First-principles data

At the r2SCAN level, Rh₃AsP (I2₁2₁2₁) shows an average bond length from As to its 7 closest atoms of 2.483 Å.
According to PBEsol, MgZn₂SbAs (C2/m) has an average bond length from As to its 7 closest atoms of 2.708 Å and an average bond length from Sb to its 7 closest atoms of 2.787 Å.